DFT results

| formula | case | method | remark | gas-phase electronic contribution to ΔG‡ at 25 °C [kJ mol⁻¹] | solvation contribution to the Gibbs free energy of activation (implicit solvent, 25 °C) [kJ mol⁻¹] | ΔZPVE term in ΔG‡ (25 °C) [kJ mol⁻¹] | thermal enthalpy component of the free energy barrier at 25 °C [kJ mol⁻¹] | activation entropy term −TΔS‡ at 25 °C [kJ mol⁻¹] |
|---|---|---|---|---|---|---|---|---|
| the aqueous cleavage of the Si-H bond of SiH(SiH3)2-H (a cluster model of silicon) by HF2⁻ | 1 further explicit water, etchant at 1 mol/L, associative path | ωB97M-V/SMD//B3LYP-D4 | this method missed its lab check; B3LYP-D4 and ωB97M-V disagree, so the saddle may be misplaced; with so few waters the separated reactants lie too high, so the etchant seems too reactive | -40.8 | 79.6 | 2.5 | 4.0 | 38.2 |